Simulation summary

At the r²SCAN level, Al$_5$Ga$_2$ (R$\bar{3}$m) shows a CIE L* of 99, a color coordinate a* of 0.00, a CIELAB b* of 0.00 and a CIELAB chroma of 0.00.
At the r²SCAN level, Ga3Sn5 (P4/mmm) shows a CIE L* of 94, a color coordinate a* of 3, a CIELAB b* of -1 and a CIELAB chroma of 3.
According to r²SCAN, Sr2ZnGa (Fm-3m) has a CIE L* of 82, a color coordinate a* of 0.00, a CIELAB b* of -6 and a CIELAB chroma of 6.
At the r²SCAN level, InPtPdGd (P6$_3$mc) shows a CIE L* of 72, a color coordinate a* of 6, a CIELAB b* of 4 and a CIELAB chroma of 7.
According to r²SCAN, Sn$_2$Ag$_2$La (C2/m) has a CIE L* of 78, a color coordinate a* of 1, a CIELAB b* of 0.00 and a CIELAB chroma of 1.
According to r²SCAN, Ga$_9$Ir$_2$ (Pc) has a CIE L* of 80, a color coordinate a* of 1, a CIELAB b* of -2 and a CIELAB chroma of 2.
At the r²SCAN level, PdRh$_9$Mo$_2$ (P4/mmm) shows a CIE L* of 89, a color coordinate a* of 1, a CIELAB b* of 0.00 and a CIELAB chroma of 1.
At the r²SCAN level, AgLaSi (P6$_3$/mmc) shows a CIE L* of 72, a color coordinate a* of 4, a CIELAB b* of 3 and a CIELAB chroma of 5.